Simulation summary

Task: estimate the r²SCAN result for orthorhombic Cd2HgZnSe4 (Ima2).
Answer: enthalpy of formation -0.63 eV/atom

Q: What does GGA-PBEsol give for BaCuNiF6 (C2)?
A: The volume is 15.0 Å^3/atom.

Q: What does GGA-PBEsol give for Mn2FeAs (F-43m) (+1% uniaxial strain along [111], other dimensions held)?
A: The total magnetic moment per atom is 0.75 μB/atom.

Task: estimate the GGA-PBEsol result for monoclinic Sc5SiSe4S (C2/m) ((001)-plane biaxial strain: -2%).
Answer: volume 20.2 Å^3/atom

Q: What does HSE give for RbKNaP (P63mc)?
A: The computed band gap is 0.88 eV.

Task: estimate the HSE result for AgGaO2 (Pna21) (+5.4% shear strain between [001] and [010]).
Answer: computed band gap 1.82 eV
Experimentally, unstrained AgGaO2 (β, Pna21) has a band gap of 2.1 eV.

Q: What does GGA-PBEsol give for Sc5SiTe4 (I4/m) (+4.5% biaxial strain in the (001) plane, other dimensions held)?
A: The density of states within about 0.2 eV of the Fermi energy is 0.633 states/eV per atom, the strain-induced change in total energy is 42.06 meV atom⁻¹ and the mean in-plane stress (negative in compression) is 5.395 GPa.

Task: estimate the HSE result for tetragonal MgZnSe2 (I-42d).
Answer: volume 24.7 Å^3/atom